First-principles data

Q: What does r²SCAN on HSE06 geometries give for the Mg_Si–Al_Si pair in 4H-SiC (4H polytype, charge -1, spin 1, on the hexagonal site of Si and the quasi-cubic site of Si, about Cs symmetry) (remark: such values missed their lab check; not corrected for spin contamination)?
A: The spin-spin dipolar zero-field splitting parameter D is 1884 MHz and the magnitude of the spin-spin contribution to the fine-structure parameter E is 403 MHz.